formula, symmetry, theory, "figure of merit zT at 600 K and optimal electron doping, with κl scaled from its 300 K value"
HgCd2S3, Cc, "derived from AMSET without the carriers' screening of phonons (r2SCAN's bands fitted to HSE06's, with spin-orbit coupling), and from the phonons' Boltzmann equation (r2SCAN+rVV10)", 0.372
Ag2CdSiTeS3, No. 8, "derived from AMSET without the carriers' screening of phonons (r2SCAN's bands fitted to HSE06's, with spin-orbit coupling), and from the phonons' Boltzmann equation (r2SCAN)", 0.56